Simulation summary

| Compound | Symmetry | Case | Functional | Remark | Result |
|---|---|---|---|---|---|
| HfTaPt10 | C2/m | -3% biaxial strain in the (001) plane | CHGNet 0.3.0 (machine-learned potential) | without LO-TO splitting | maximum zone-center phonon frequency (no LO-TO splitting) 145 cm-1 |
| Fe2SrO6 | #162 | using the SrRu2O6 cell parameters | r2SCAN | without LO-TO splitting | maximum zone-center phonon frequency (no LO-TO splitting) 640 cm-1 |
| HgBaAsH | #129 | -0.5% (001) biaxial strain | HSE03 | doubtful: it relaxed to a cell whose proportions differ from the given one's by over 8% | average volume per atom 23 Å^3/atom |
| Mg2RbBO3Br2 | #155 | - | PBEsol0 | - | theoretical band-gap energy 6.3 eV |